1. (111) face of bare copper, ordered monolayer of the thiol C2H6S (R-SH → RS* + ½ H2, R = ethyl), 4.55 molecules/nm², 1 per cell: rev-vdW-DF2 (remark: this kind of calculation missed its lab check; without the metal adatoms that real thiolates bind; such changes were mostly too negative) work function change upon coating -1.28 eV
2. bare monoclinic HfO2(-111), ordered monolayer of the amine C4H11N (R-NH2 → RNH2*, R = butyl), 2.29 molecules per nm², 1 per cell: optB88-vdW on rev-vdW-DF2 geometries (remark: this kind of calculation missed its lab check; such changes were mostly too negative) WF shift vs. uncoated substrate (flat-band vacuum-level step) -1.44 eV
3. (111) face of bare platinum, ordered monolayer of the thiol C12H10S (R-SH → RS* + ½ H2, R = biphenyl-4-yl), 4.28 molecules/nm², 2 per cell: BEEF-vdW on rev-vdW-DF2 geometries (remark: this kind of calculation missed its lab check; such changes were mostly too negative) work function change upon coating -2.10 eV
4. bare W(110), ordered monolayer of the carboxylic acid C9H18O2 (R-COOH → RCOO* + ½ H2, R = octyl), 4.04 molecules per nm², 2 per cell: r2SCAN+rVV10 on rev-vdW-DF2 geometries (remark: this kind of calculation missed its lab check; such changes were mostly too negative; a carboxylate has bent over, and binds through its carbon too) work function change upon coating -1.68 eV
5. OH-terminated α-quartz SiO2(0001) with 9.7 geminal OH groups per nm², ordered monolayer of the silanetriol C11H26O3Si (O-H* + R-Si(OH)3 → O-Si(OH)2R* + H2O, R = undecyl), 3.25 molecules/nm², 2 per cell: rev-vdW-DF2 (remark: this kind of calculation missed its lab check; such changes were mostly too negative; the silanes aren't cross-linked; includes a rearrangement of the surface) WF shift vs. uncoated substrate (flat-band vacuum-level step) -0.31 eV
6. bare monoclinic WO3(001), ordered monolayer of the sulfonic acid C6H6O3S (R-SO3H → RSO3* + H*, R = phenyl, H* on a surface anion), 1.84 molecules per nm², 1 per cell: BEEF-vdW on rev-vdW-DF2 geometries (remark: this kind of calculation missed its lab check; such changes were mostly too negative; protons moved, so the layer isn't quite the equation's product) WF shift vs. uncoated substrate (flat-band vacuum-level step) -1.44 eV
7. bare (0001)-oriented α-Al2O3 substrate, ordered monolayer of the sulfonic acid C4H10O3S (R-SO3H → RSO3* + H*, R = butyl, H* on a surface anion), 3.41 molecules/nm², 2 per cell: optB88-vdW on rev-vdW-DF2 geometries (remark: this kind of calculation missed its lab check; such changes were mostly too negative) WF shift vs. uncoated substrate (flat-band vacuum-level step) -0.03 eV
8. (110) face of bare molybdenum, ordered monolayer of the alkyne C8H6 (R-C≡CH → RCC* + ½ H2, R = phenyl), 3.58 molecules/nm², 1 per cell: BEEF-vdW on rev-vdW-DF2 geometries (remark: this kind of calculation missed its lab check; such changes were mostly too negative) work function change upon coating -0.58 eV
9. bare Ta(110), ordered monolayer of the thiol C6H6S (R-SH → RS* + ½ H2, R = phenyl), 5.21 molecules per nm², 2 per cell: r2SCAN+rVV10 on rev-vdW-DF2 geometries (remark: this kind of calculation missed its lab check; such changes were mostly too negative) work function change upon coating -2.38 eV
10. (0001) face of bare cobalt, ordered monolayer of the amine C18H39N (R-NH2 → RNH2*, R = octadecyl), 5.44 molecules/nm², 2 per cell: BEEF-vdW on rev-vdW-DF2 geometries (remark: this kind of calculation missed its lab check; such changes were mostly too negative) work function change upon coating -3.15 eV
11. bare Ru(0001), ordered monolayer of the sulfonic acid C4H10O3S (R-SO3H → RSO3* + ½ H2, R = butyl), 3.17 molecules per nm², 1 per cell: BEEF-vdW on rev-vdW-DF2 geometries (remark: this kind of calculation missed its lab check; such changes were mostly too negative) work function change upon coating -2.21 eV
12. adsorbate-free anatase TiO2(101), ordered monolayer of the alcohol C18H38O (R-OH → RO* + H*, R = octadecyl, H* on a surface anion), 3.45 molecules/nm², 2 per cell: r2SCAN+rVV10 on rev-vdW-DF2 geometries (remark: this kind of calculation missed its lab check; such changes were mostly too negative; protons moved, so the layer isn't quite the equation's product) WF shift vs. uncoated substrate (flat-band vacuum-level step) -1.74 eV
13. H-passivated Si(111) surface with one H per top-layer Si, ordered monolayer of the alkene C13H26 (Si-H* + R-CH=CH2 → Si-CH2CH2R*, R = undecyl), 5.21 molecules/nm², 2 per cell: r2SCAN+rVV10 on rev-vdW-DF2 geometries (remark: this kind of calculation missed its lab check; such changes were mostly too negative) WF shift vs. uncoated substrate (flat-band vacuum-level step) -0.82 eV
14. bare Ag(111), ordered monolayer of the thiol C10H5F17S (R-SH → RS* + ½ H2, R = 1H,1H,2H,2H-perfluorodecyl), 2.32 molecules per nm², 1 per cell: optB88-vdW on rev-vdW-DF2 geometries (remark: this kind of calculation missed its lab check; without the metal adatoms that real thiolates bind; such changes were mostly too negative; noisy by about 0.05 eV) work function change upon coating 0.30 eV
15. unmodified Cu2O (111) surface, ordered monolayer of the thiol C10H5F17S (R-SH → RS* + H*, R = 1H,1H,2H,2H-perfluorodecyl, H* on a surface anion), 2.15 molecules/nm², 2 per cell: r2SCAN+rVV10 on rev-vdW-DF2 geometries (remark: this kind of calculation missed its lab check; such changes were mostly too negative; a non-stoichiometric surface may be more stable; includes a rearrangement of the surface) WF shift vs. uncoated substrate (flat-band vacuum-level step) -0.72 eV
16. bare wurtzite ZnO(10-10), ordered monolayer of the phosphonic acid C4H11O3P (R-PO(OH)2 → RPO3H* + H*, R = butyl, H* on a surface anion), 2.98 molecules/nm², 1 per cell: optB88-vdW on rev-vdW-DF2 geometries (remark: this kind of calculation missed its lab check; such changes were mostly too negative) WF shift vs. uncoated substrate (flat-band vacuum-level step) -0.51 eV
17. (111) face of bare rhodium, ordered monolayer of the thiol C12H26S (R-SH → RS* + ½ H2, R = dodecyl), 4.02 molecules/nm², 1 per cell: optB88-vdW on rev-vdW-DF2 geometries (remark: this kind of calculation missed its lab check; such changes were mostly too negative; noisy by about 0.05 eV) work function change upon coating -1.58 eV
18. bare rutile SnO2(110), ordered monolayer of the thiol C18H38S (R-SH → RS* + H*, R = octadecyl, H* on a surface anion), 2.33 molecules/nm², 1 per cell: optB88-vdW on rev-vdW-DF2 geometries (remark: this kind of calculation missed its lab check; sensitive to the slab's thickness; such changes were mostly too negative) WF shift vs. uncoated substrate (flat-band vacuum-level step) -1.09 eV